Compound; Symmetry; Theory; Remark; Electron band mass [m₀]
Ge3SnTe4; R-3m; optB86b-vdW; doubtful: the gap is so narrow that the bands may be inverted; 0.05